DFT results

With r2SCAN, we obtain for the (111) surface of PtCu3 (Pm-3m) a r2SCAN molecular adsorption energy of H$_{2}$S of -0.61 eV.

With r2SCAN, we obtain for trigonal CoNiSn$_{3}$(0001) (P3m1) a r2SCAN molecular adsorption energy of H$_{2}$S of -0.09 eV.